Calculated properties

r2SCAN on rescaled RPBE geometries run on Co [#194], interstitial C atom (C_i), FM, p(CH4) = p(H2) = 1 bar, compound formation neglected (remark: the same calculation in RPBE missed its lab check on heats of solution; this functional tends to overestimate metals' moments) finished: log10 of the carbon solubility (atoms per host atom) at 100 °C = -23.3, log10 of the carbon solubility (atoms per host atom) at 400 °C = -10.6, log10 of the carbon solubility (atoms per host atom) at 800 °C = -4.5
r2SCAN+rVV10 on rescaled r2SCAN geometries run on Ti5Si3 [#193], interstitial C atom (C_i), in equilibrium with CH4 and H2 at 1 bar each, compound phases excluded (remark: not checked against measurements; beyond the dilute limit, so only a formal value) finished: log10 of the carbon solubility (atoms per host atom) at 100 °C = 21.2, log10 of the carbon solubility (atoms per host atom) at 400 °C = 13.7, log10 of the carbon solubility (atoms per host atom) at 800 °C = 10.5
r2SCAN+rVV10 on rescaled r2SCAN geometries run on HfB2 [P6/mmm], interstitial C, under 1 bar each of CH4 and H2, if no compound forms (remark: not checked against measurements) finished: log10 of the carbon solubility (atoms per host atom) at 100 °C = -78.8, log10 of the carbon solubility (atoms per host atom) at 400 °C = -41.4, log10 of the carbon solubility (atoms per host atom) at 800 °C = -23.8
RPBE on rescaled r2SCAN geometries run on TaN [#189], interstitial C atom (C_i), C on the N site with the host atom pushed off it, p(CH4) = p(H2) = 1 bar, assuming no compound formation (remark: not checked against measurements; the lowest interstitial has a host atom off its site, which may take a high barrier to reach; in the undisturbed crystal it would dissolve less, bind to vacancies much more strongly and perhaps move faster) finished: log10 of the carbon solubility (atoms per host atom) at 100 °C = -34.0, log10 of the carbon solubility (atoms per host atom) at 400 °C = -16.3, log10 of the carbon solubility (atoms per host atom) at 800 °C = -7.9